Crystal; Space group; Case; Functional; Remark; Result
Cl₄PdRb₂; P4/mmm, tetragonal; on the lattice of K2PdCl4; LAK; doubtful; directionally averaged hole effective mass (harmonic mean) 2.551 mₑ
AsHfMgP; P2/m, monoclinic; -; DFT-HSE06; -; calculated electronic band gap 0.00 eV
ordered PtS₁.₅Te₀.₅; P3m1, trigonal; -1.5% biaxial strain in the (0001) plane; HSE06+D3(BJ); doubtful: it relaxed to a cell whose proportions differ from the given one's by over 8%; "density of states N(E) averaged over approximately E_F ± 0.2 eV 0.058 states/eV per atom; energy difference ΔE with respect to the unstrained lattice 5.592 meV atom⁻¹; direction-averaged in-plane stress σ_ip (positive for tension) -3.221 GPa"
Cu₃O₄Zn; Pm-3m, cubic; -; HSE06+D3(BJ); -; calculated electronic band gap 0.00 eV
Bi₂Mn₂Sr; P-3m1, trigonal; on the lattice of CaMn2Bi2; HISS; -; lowest zone-centre optic mode frequency (negative when imaginary) 53.96 cm⁻¹
Ag₄Al; Immm, orthorhombic; at 5 GPa; DFT-PBEsol; -; density of states N(E) averaged over approximately E_F ± 0.2 eV 0.239 states/eV per atom
AsIn₇Sb₆; R3m, rhombohedral; -; DFT-PBEsol; -; "single-crystal elastic constant C33 81.64 GPa; single-crystal elastic constant C44 18.72 GPa; Poisson's ratio (Hill) 0.295; empirically predicted hardness H_V 3.168 GPa; isotropic aggregate V_P 3.570 km/s; transverse sound velocity v_t of the polycrystalline aggregate 1.924 km/s"
AsLi₂Na; R3m, rhombohedral; on the lattice of NaLi2P; DFT (LDA); -; calculated minimum direct band gap 0.226 eV
Br₂ISc; C2/m, monoclinic; -; r2SCAN+D3(BJ); -; directionally averaged hole effective mass (harmonic mean) 0.749 mₑ
Y2GaSi2; C2/m; -; DFT-HSE06; -; "density of states N(E) averaged over approximately E_F ± 0.4 eV 0.372 states/eV per atom; frequency of the highest optical mode at Γ in the computed cell 386.1 cm⁻¹"
AuMg₂Ni; Fm-3m, cubic; -; PET-OMat-S (machine-learned potential); -; "VRH shear modulus G 24.98 GPa; Hill-averaged Young's modulus 68.36 GPa; single-crystal elastic constant C11 93.64 GPa; single-crystal elastic constant C12 82.67 GPa; single-crystal elastic constant C44 59.55 GPa; Poisson's ratio (Hill) 0.368"
cubic perovskite BaMoO₃; -; +1% uniaxial strain along [001], other dimensions held; HSE12s; -; lowest zone-centre optic mode frequency (negative when imaginary) 145.6 cm⁻¹
LiNbO3-type O₃SnZn; R3c, rhombohedral; +2.25% uniaxial strain along [0001], other dimensions held; PBEsol+D3(BJ); -; "energy difference ΔE with respect to the unstrained lattice 4.069 meV atom⁻¹; applied uniaxial stress (σ > 0 for tension) 5.573 GPa"
BaCu₂MgSi₂; P-3m1, trigonal; -; DFT-r2SCAN; -; resistivity ρ at 300 K 26.1 μΩ-cm
Br₂ITl; P6₃/mmc, hexagonal; -; DFT-HSE06; -; calculated electronic band gap 2.76 eV
InPPd₅; P4/mmm, tetragonal; -; DFT-PBEsol; -; "phonon resistivity ρ_ph perpendicular to c at T = 300 K 14.07 μΩ-cm; 300 K lattice-scattering resistivity along c 8.384 μΩ-cm; total EPC strength λ 0.113; mean free path l_e of conduction electrons at 300 K 28.49 nm"
ordered Mg₀.₂₅Cd₀.₂₅Hg₀.₅Se; I-42m, tetragonal; -; DFT-HSE06; -; calculated electronic band gap 1.11 eV
AgGa₂LaZn; I-4m2, tetragonal; -; MACE-MPA-0 (machine-learned potential); -; lowest zone-centre optic mode frequency (negative when imaginary) 39.84 cm⁻¹
PtIn4; Pm-3m; on the lattice of CoIn4; DFT-r2SCAN; -; calculated electronic band gap 0.00 eV
Heusler Ru₂SnZr; -; +1% biaxial strain in the (001) plane; MACE-MPA-0 (machine-learned potential); -; lowest zone-centre optic mode frequency (negative when imaginary) 188.3 cm⁻¹
Al₂Ga₃InN₆; P-4m2, tetragonal; -; HLE16; doubtful; directionally averaged hole effective mass (harmonic mean) 0.733 mₑ
BPt₆Y₂; Fm-3m, cubic; -; DFT-HSE06; -; formation energy -1.14 eV/atom
Br₆SnZn; R-3, rhombohedral; -; DFT (LDA); -; Θ_D (elastic) 206.1 K
F₆NaRh; R-3, rhombohedral; -; r2SCAN+SOC; -; magnetization M 0.25 μB per atom